transition-state theory on r²SCAN+rVV10 predicts that a single indium adatom at a close-packed step of Al(100) (remark: this method missed its lab check on barriers) has a jump rate per path over the step edge to the lower terrace at 25 °C of 440 s⁻¹, a jump rate per path over the step edge to the lower terrace at 100 °C of 37000 s⁻¹, a jump rate per path over the step edge to the lower terrace at 250 °C of 5.7e+06 s⁻¹ and a jump rate per path over the step edge to the lower terrace at 400 °C of 9.4e+07 s⁻¹.

transition-state theory on PBEsol predicts that a single Ir atom adsorbed at the B step edge (triangular microfacet) of Pt(111) (remark: the same calculation in r2SCAN+rVV10 missed its lab check on barriers; functionals disagree on its spin) has a jump rate per path over the step edge to the lower terrace at 25 °C of 0.0077 s⁻¹, a jump rate per path over the step edge to the lower terrace at 100 °C of 6.4 s⁻¹, a jump rate per path over the step edge to the lower terrace at 250 °C of 14000 s⁻¹ and a jump rate per path over the step edge to the lower terrace at 400 °C of 960000 s⁻¹.

transition-state theory on RPBE with PBEsol's prefactor gives a single Ag adatom at a B step (with a triangular microfacet) of Zr(0001) (remark: the same calculation in r2SCAN+rVV10 missed its lab check on barriers; the program warned about an electronic state; the slab's magnetism may be an artefact) a jump rate per path over the step edge to the lower terrace at 25 °C of 3000 s⁻¹, a jump rate per path over the step edge to the lower terrace at 100 °C of 170000 s⁻¹, a jump rate per path over the step edge to the lower terrace at 250 °C of 1.7e+07 s⁻¹ and a jump rate per path over the step edge to the lower terrace at 400 °C of 2.1e+08 s⁻¹.

transition-state theory on r²SCAN+rVV10 gives a single Bi adatom at an A step (with a square microfacet) of Zn(0001) (remark: this method missed its lab check on barriers; only a scale, as the barrier is under 3 kT) a jump rate per path over the step edge to the lower terrace at 25 °C of 1.7e+11 s⁻¹, a jump rate per path over the step edge to the lower terrace at 100 °C of 2.6e+11 s⁻¹, a jump rate per path over the step edge to the lower terrace at 250 °C of 4.2e+11 s⁻¹ and a jump rate per path over the step edge to the lower terrace at 400 °C of 5.5e+11 s⁻¹.

transition-state theory on PBEsol with r²SCAN+rVV10's prefactor predicts that a single Bi atom adsorbed at the B step edge (triangular microfacet) of Ag(111) (remark: the same calculation in r2SCAN+rVV10 missed its lab check on barriers) has a jump rate per path over the step edge to the lower terrace at 25 °C of 2.9 s⁻¹, a jump rate per path over the step edge to the lower terrace at 100 °C of 610 s⁻¹, a jump rate per path over the step edge to the lower terrace at 250 °C of 270000 s⁻¹ and a jump rate per path over the step edge to the lower terrace at 400 °C of 8e+06 s⁻¹.

transition-state theory on r²SCAN+rVV10 with PBEsol's prefactor gives a single Fe atom adsorbed at the B step edge (triangular microfacet) of Ru(0001) (remark: this method missed its lab check on barriers; the program warned about an electronic state; the slab's magnetism may be an artefact) a jump rate per path over the step edge to the lower terrace at 25 °C of 0.11 s⁻¹, a jump rate per path over the step edge to the lower terrace at 100 °C of 52 s⁻¹, a jump rate per path over the step edge to the lower terrace at 250 °C of 61000 s⁻¹ and a jump rate per path over the step edge to the lower terrace at 400 °C of 3.1e+06 s⁻¹.

transition-state theory on PBEsol gives a single Nb atom adsorbed at the B step edge (triangular microfacet) of Rh(111) (remark: the same calculation in r2SCAN+rVV10 missed its lab check on barriers; the adatom is metastable, as it's lower once it enters or rearranges the surface) a jump rate per path over the step edge to the lower terrace at 25 °C of 52 s⁻¹, a jump rate per path over the step edge to the lower terrace at 100 °C of 6900 s⁻¹, a jump rate per path over the step edge to the lower terrace at 250 °C of 1.8e+06 s⁻¹ and a jump rate per path over the step edge to the lower terrace at 400 °C of 4e+07 s⁻¹.

transition-state theory on PBEsol gives a single Sn atom adsorbed at the B step edge (triangular microfacet) of Pd(111) (remark: the same calculation in r2SCAN+rVV10 missed its lab check on barriers; the program warned about an electronic state) a jump rate per path over the step edge to the lower terrace at 25 °C of 5.9 s⁻¹, a jump rate per path over the step edge to the lower terrace at 100 °C of 1200 s⁻¹, a jump rate per path over the step edge to the lower terrace at 250 °C of 500000 s⁻¹ and a jump rate per path over the step edge to the lower terrace at 400 °C of 1.4e+07 s⁻¹.

transition-state theory on r²SCAN+rVV10 predicts that a single Mn adatom at an A step (with a square microfacet) of Re(0001) (remark: this method missed its lab check on barriers; functionals disagree on its spin) has a jump rate per path over the step edge to the lower terrace at 25 °C of 270000 s⁻¹, a jump rate per path over the step edge to the lower terrace at 100 °C of 5.9e+06 s⁻¹, a jump rate per path over the step edge to the lower terrace at 250 °C of 2e+08 s⁻¹ and a jump rate per path over the step edge to the lower terrace at 400 °C of 1.4e+09 s⁻¹.

transition-state theory on RPBE with r²SCAN+rVV10's prefactor gives a single Zn adatom at an A step (with a square microfacet) of Ir(111) (remark: the same calculation in r2SCAN+rVV10 missed its lab check on barriers; only a scale, as the barrier is under 3 kT) a jump rate per path over the step edge to the lower terrace at 25 °C of 9.3e+11 s⁻¹, a jump rate per path over the step edge to the lower terrace at 100 °C of 1.1e+12 s⁻¹, a jump rate per path over the step edge to the lower terrace at 250 °C of 1.3e+12 s⁻¹ and a jump rate per path over the step edge to the lower terrace at 400 °C of 1.4e+12 s⁻¹.